Simulation summary

| compound | system | theory | remark | length of the O–N bond [Å] | highest harmonic vibrational frequency of the defect atoms (host fixed) [cm⁻¹] | atoms-in-molecules (AIM) charge on that oxygen atom [e] | atoms-in-molecules (AIM) charge on that nitrogen atom [e] |
|---|---|---|---|---|---|---|---|
| nitrogen incorporated in place of oxygen in an amorphous oxide of In, Ga and Zn in the atomic ratio 2:1:3 | charge +1, as N bonded to an O, with O bonded to Ga at 1.87 Å, In at 2.21 Å, and N bonded to Ga at 1.89 Å, Zn at 1.95 Å | DFT-r2SCAN | a learned potential made the glass | 1.541 | 752 | -0.93 | -0.90 |
| N on O's site in amorphous InGaZnO4 of low density (5.24 g/cm³) | charge +1, as N bonded to an O, with O bonded to Ga at 1.86 Å, In at 2.31 Å, and N bonded to Ga at 1.88 Å, Ga at 1.89 Å | DFT-r2SCAN | a learned potential made the glass; the holes would rather be in the valence band | 1.496 | 862 | -0.91 | -0.88 |
| substitutional nitrogen impurity (N_O) in an amorphous oxide of Ga and Zn in the atomic ratio 2:1 | charge +1, as N bonded to an O, with O bonded to Zn at 1.98 Å, Ga at 2.22 Å, and N bonded to Ga at 1.88 Å, Ga at 1.91 Å, Ga at 1.95 Å | DFT-r2SCAN | a learned potential made the glass | 1.514 | 849 | -0.85 | -0.97 |
| nitrogen incorporated in place of oxygen in an amorphous oxide of In, Ga and Zn in the atomic ratio 1:4:1 | charge +1, as N bonded to an O, with O bonded to Ga at 1.86 Å, Ga at 2.06 Å, and N bonded to Ga at 1.88 Å, Ga at 1.93 Å, Ga at 1.99 Å | DFT-r2SCAN | a learned potential made the glass | 1.528 | 864 | -0.89 | -0.96 |